[HSE06] m-ZrO2, Cl-Sc pair (ClO–ScZr), in its lowest form at each charge (remark: its two charges lie on unlike sites or axes; not checked against measurements): (2+/0) defect level above the top of the valence band = 0.92 eV, ∂(ε(+2/0) − E_VBM)/∂P = -3 meV/GPa, rate of change with pressure of EC − ET for the (+2/0) level = -1 meV/GPa
[PBEsol] bare Ru(0001), band of the W-C stretch of C bonded to O and W (2 modes per cell) at the reacting site before the step W(CO)5* → W(CO)4* + CO* (earlier: W(CO)6 dissociates at its bond to CO), 1.0 nm² cell: mean bond length ⟨r⟩ of the stretching bonds = 2.043 Å